DFT results

wurtzite aluminum nitride (P63mc), Y_Al-V_N, charge +3, atom: Al with 4 N at 1.83 to 2.10 Å and 3 Al at 2.60 Å, 2.7 Å from the defect by PBEsol ΔSCF on r2SCAN geometries (remark: such values missed their lab check, which had only other elements) → Al 2p core-level binding energy shift from the defect-free crystal 1.67 eV
amorphous InGa3Zn2O8 with an amorphous Al2O3 overlayer, Al atom (bonded to 5 O at 1.80 to 1.90 Å; bonded to the added O; 2.7 Å into the amorphous Al2O3 from the interface) at interstitial O (charge -2; 2.8 Å into the amorphous Al2O3 from the interface) in a stack by HSE06 ΔSCF (remark: atoms' shifts narrowly missed their lab check; one small model of the interface; includes a wider rearrangement of the stack; the frozen core made Al's shifts 12% off in test molecules) → E_B(Al 2p, with defect) − E_B(Al 2p, same atom without defect) -1.55 eV